Simulation summary

With LDA, we obtain for layered hexagonal (held flat) GaN with Be on 12.5% of the cation sites and compensating vacancies on 4.17% of the N sites (stress-free, one quasi-random Ga42Be6N46 cell) (remark: not checked against measurements) an energy above the wurtzite phase of 444.2 meV per formula unit.
With PBE0-D3(BJ)//ωB97X-D3(BJ), we obtain for gaseous HfI(NMe2)2 (name: bis(dimethylamido)iodohafnium) (remark: not checked against measurements; probably a little low, as the bonds to iodine come out too short) an EA_v of 0.32 eV and a VDE (anion) of 0.55 eV.